Simulation summary

RuTi (Pm-3m), Pd on Ru's site / PBEsol on r2SCAN geometries (remark: not checked against measurements) / solution energy of Pd relative to bulk Pd and bulk Ru 0.71 eV
NiAl (Pm-3m), Bi on Ni's site / RPBE on r2SCAN geometries (remark: not checked against measurements; may not be converged with the cell's size) / solution energy of Bi relative to bulk Bi and bulk Ni 5.09 eV
AlOs (Pm-3m, no. 221), Pd_Os center / PBEsol on r2SCAN geometries (remark: not checked against measurements) / solution energy of Pd relative to bulk Pd and bulk Os -1.26 eV
Ru atom inserted into amorphous Ta50Si20N30, atom relaxed after insertion at the largest voids, unweighted mean over sites / DFT-r2SCAN (remark: not checked against measurements; a learned potential made the glass) / solution energy with bulk ruthenium as the reference state -0.15 eV
RhSi (Pnma, no. 62), Au_Rh center, element-rich limits at μ_i = μ_i(pure element) or where a vacancy formation energy reaches zero, other compounds neglected / PBEsol on r2SCAN geometries (remark: not checked against measurements) / defect formation energy of dissolved Au, Rh-rich chemical potentials, bulk Au reference 1.71 eV / defect formation energy of dissolved Au, Si-rich chemical potentials, bulk Au reference -0.06 eV
Ta5N6 (P63/mcm), interstitial Y / optB86b-vdW on r2SCAN geometries (remark: not checked against measurements) / E_sol(Y) vs. bulk Y -0.35 eV
IrO2 (P42/mnm, no. 136), Rh_O center / RPBE on r2SCAN geometries (remark: not checked against measurements) / dissolution energy of Rh with bulk Rh and O2 as reference states 5.65 eV
RuSi (Pm-3m), Sb on Si's site, rich limits set by the pure elements or spontaneous vacancies, ignoring other compounds / DFT-r2SCAN (remark: not checked against measurements) / defect formation energy of dissolved Sb, Ru-rich chemical potentials, bulk Sb reference 2.78 eV / defect formation energy of dissolved Sb, Si-rich chemical potentials, bulk Sb reference 3.05 eV
extra beryllium atom in CH2-bridged organosilicate glass (SiCOH) with a CH2 bridge fraction of 0.25, charge q = +2, E_F − E_VBM = E_g/2, mean of the per-cell minimum-energy sites / r2SCAN+rVV10 on r2SCAN geometries (remark: not checked against measurements; the glass is a bond-switching model) / solution energy with bulk beryllium as the reference state 2.02 eV / solution energy (atomic Be reference) -1.87 eV
Ni2Si (Pnma, no. 62), Cd_Ni center, lowest-energy inequivalent site / RPBE on r2SCAN geometries (remark: not checked against measurements) / solution energy of Cd relative to bulk Cd and bulk Ni 2.58 eV
Mo3Al (Pm-3n), Cr on Mo's site / PBEsol on r2SCAN geometries (remark: not checked against measurements) / solution energy of Cr relative to bulk Cr and bulk Mo 0.47 eV
Ti2CN (I41/amd, no. 141), Bi_Ti center, chemically ordered alloy / optB86b-vdW on r2SCAN geometries (remark: not checked against measurements) / solution energy of Bi relative to bulk Bi and bulk Ti 9.28 eV
Hf (P63/mmc), C trapped at a vacancy, C next to 6 Hf, including the vacancy's formation, C taken from diamond / DFT-r2SCAN (remark: not checked against measurements; a site further from the vacancy may bind it more) / E_sol (no ZPE) 0.45 eV
VSi2 (P6222, no. 180), Br bound to the Si vacancy, 5 V and 9 Si around Br, counting Si vacancy formation relative to pure Si, Br supplied by HBr with loss of H2 / DFT-r2SCAN (remark: not checked against measurements) / E_sol (no ZPE) 4.06 eV / solution energy E_sol including zero-point energy 4.07 eV
MoN (Pnma, no. 62), Os_Mo center, element-rich limits at μ_i = μ_i(pure element) or where a vacancy formation energy reaches zero, other compounds neglected / optB86b-vdW on r2SCAN geometries (remark: not checked against measurements; the perfect host can distort, which makes this less sure) / defect formation energy of dissolved Os, Mo-rich chemical potentials, bulk Os reference 2.61 eV / defect formation energy of dissolved Os, N-rich chemical potentials, bulk Os reference 1.53 eV
Pd2Si (P-62m, no. 189), Mo_Pd center, most stable of the symmetry-inequivalent sites, chemical-potential limits from the pure elements or the onset of spontaneous vacancies, other compounds neglected / RPBE on r2SCAN geometries (remark: not checked against measurements) / defect formation energy of dissolved Mo, Pd-rich chemical potentials, bulk Mo reference 1.67 eV / defect formation energy of dissolved Mo, Si-rich chemical potentials, bulk Mo reference 0.68 eV
ZrN (Fm-3m, no. 225), Mg_Zr center, element-rich limits at μ_i = μ_i(pure element) or where a vacancy formation energy reaches zero, other compounds neglected / DFT-r2SCAN (remark: not checked against measurements) / defect formation energy of dissolved Mg, Zr-rich chemical potentials, bulk Mg reference 0.77 eV / defect formation energy of dissolved Mg, N-rich chemical potentials, bulk Mg reference -1.44 eV
extra Ir atom in borosilicate glass with four B to 15 Si, charge q = +3, E_F − E_VBM = E_g/2, mean of the per-cell minimum-energy sites / DD-PBE0 on r2SCAN geometries (remark: not checked against measurements; the glass is a bond-switching model) / solution energy (atomic Ir reference) 3.79 eV
TiSi2 (Fddd), V on Si's site / RPBE on r2SCAN geometries (remark: not checked against measurements) / solution energy of V relative to bulk V and bulk Si 1.16 eV
ZrC (Fm-3m, no. 225), Mn_Zr center / PBEsol on r2SCAN geometries (remark: not checked against measurements) / solution energy of Mn relative to bulk Mn and bulk Zr 3.94 eV
WN (Pm-3m), interstitial Bi / RPBE on r2SCAN geometries (remark: not checked against measurements; it pushes an atom of W off its site) / E_sol(Bi) vs. bulk Bi 7.00 eV
Ta2N (P-31m, no. 162), S_i center, most stable configuration, S on the site of a displaced N atom, 6 Ta and 1 N neighboring S, host N left off lattice positions, relative to S2 gas / DFT-r2SCAN (remark: not checked against measurements; the lowest interstitial has a host atom off its site, which may take a high barrier to reach; in the undisturbed crystal it would dissolve less, bind to vacancies more strongly and perhaps move faster) / E_sol (no ZPE) 2.15 eV / solution energy E_sol including zero-point energy 2.22 eV
TiB2 (P6/mmm, no. 191), vanadium dopant on a titanium site, element-rich limits at μ_i = μ_i(pure element) or where a vacancy formation energy reaches zero, other compounds neglected / PBEsol on r2SCAN geometries (remark: not checked against measurements; may not be converged with the cell's size) / defect formation energy of dissolved V, Ti-rich chemical potentials, bulk V reference 1.02 eV / defect formation energy of dissolved V, B-rich chemical potentials, bulk V reference -2.36 eV
TiSi (Pnma, no. 62), Ca_Ti center / PBEsol on r2SCAN geometries (remark: not checked against measurements) / solution energy of Ca relative to bulk Ca and bulk Ti 2.37 eV